Simulation summary

| Compound | Symmetry | System | Theory | Remark | Result |
|---|---|---|---|---|---|
| amorphous Si$_{3}$N$_{4}$ surface bearing 4.3 F nm⁻² and 4.3 NH nm⁻² | - | surface Si atom (bonded to 3 N, and to O of the adsorbate; 3.8 Å below the adsorbate-free surface's top heavy atom; one of 2 alike) beside adsorbed atomic O, adsorption density 0.86 nm⁻² | r²SCAN on r²SCAN+rVV10 geometries | one small patch, and a learned potential made the glass; the surface is metastable, as it has a lower form; a bond of the surface opens | Bader effective charge of silicon in the ground state 3.12 e; Bader atomic charge q(Si) in the core-hole final state, hole charge counted 3.21 e; max–min spread in initial-state Si 2p3/2 chemical shifts among like atoms 0.34 eV |
| clean m-HfO$_{2}$(001) | - | Si atom (in H7NSi3; bonded to 2 H and N, and to O of the surface; one of 2 alike) of reacted trisilylamine (split into H8NSi3 (on Hf and O) and H (on Hf)), adsorption density 0.95 nm⁻² | r²SCAN on r²SCAN+rVV10 geometries | the surface is metastable, as it has a lower form; other products may be lower | Bader effective charge of silicon in the ground state 2.89 e; Bader atomic charge q(Si) in the core-hole final state, hole charge counted 2.50 e; core-hole-induced increase in the adsorbate's Bader electron count (overestimates CT) 0.34; max–min spread in initial-state Si 2p3/2 chemical shifts among like atoms 0.27 eV |
| orthorhombic Hf$_{0.5}$Zr$_{0.5}$O$_{2}$ slab between the (111) surfaces of two TiN electrodes, with a further 5.6 O atoms per square nanometre | - | added Si atom (bonded to 2 O at 1.66 to 1.78 Å and 2 Ti at 2.50 to 2.54 Å; 2.0 Å into the orthorhombic Hf0.5Zr0.5O2 from the electrode's outer plane that the polarization points towards) at Si on Hf's site (2.0 Å into the orthorhombic Hf0.5Zr0.5O2 from the electrode's outer plane that the polarization points towards) in a stack | DFT (r2SCAN) | one small model of the interface; the oxide has a head-to-head domain wall; includes a wider rearrangement of the stack; atoms move off their sites | Bader atomic charge Q$_{B}$(Si) in the electronic ground state 0.82 e; electron accumulation on the atom upon its core ionization, counted over bands within approx. 1 eV of the Fermi level 0.00 |
| TiO$_{2}$(101) (anatase, clean surface) | - | Si atom (bonded to N and 3 C) of intact adsorbed SiMe3(NMe2), adsorption density 0.86 nm⁻² | r²SCAN on r²SCAN+rVV10 geometries | - | Bader effective charge of silicon in the ground state 2.84 e; Bader atomic charge q(Si) in the core-hole final state, hole charge counted 2.00 e; core-hole-induced increase in the adsorbate's Bader electron count (overestimates CT) 0.11 |
| bare C54-TiSi2(001) | - | Si atom (bonded to 2 Si and 2 Ti of the surface) of reacted SiI4 (split into Si (on Si and Ti) and 4 × I (on Ti)), coverage 0.64 per nm² | r²SCAN on r²SCAN+rVV10 geometries | the thin slab distorts; the surface is metastable, as it has a lower form; other products may be lower | Bader effective charge of silicon in the ground state -0.04 e; Bader atomic charge q(Si) in the core-hole final state, hole charge counted -1.22 e; core-hole-induced increase in the adsorbate's Bader electron count (overestimates CT) 2.19 |
| bare, unpassivated (10-10) AlN | - | Si atom (in C5H16NSi2; bonded to N and 2 C, and to N of the surface) of reacted SiMe3(NHSiMe3) (split into C5H16NSi2 (on Al and N) and CH3 (on Al)), adsorption density 0.59 nm⁻² | r²SCAN on r²SCAN+rVV10 geometries | other products may be lower | Bader effective charge of silicon in the ground state 2.88 e; Bader atomic charge q(Si) in the core-hole final state, hole charge counted 2.28 e; core-hole-induced increase in the adsorbate's Bader electron count (overestimates CT) 0.39 |
| 4H-SiC | P63mc | Al on Si's site next to Cl on C's site, 4H polytype, charge 0, on the Si site with 4 C at 1.89 to 1.90 Å and the C site with 4 Si at 1.88 to 1.90 Å, atom: Si with 3 C at 1.85 Å and 3 Si at 2.48 to 2.50 Å, 2.6 Å from the defect | DFT (r2SCAN) | - | ground-state partial charge on silicon from Bader analysis 1.95 e; Bader charge difference Δq of Si (defective minus pristine crystal) -0.79 e |
| Si2N2O | Cmc21 | Cu on Si's site, charge -3, atom: Si with 1 O at 1.55 Å and 3 N at 1.77 to 1.78 Å, 3.1 Å from the defect | DFT (r2SCAN) | - | ground-state partial charge on silicon from Bader analysis 3.11 e; Bader charge difference Δq of Si (defective minus pristine crystal) -0.04 e |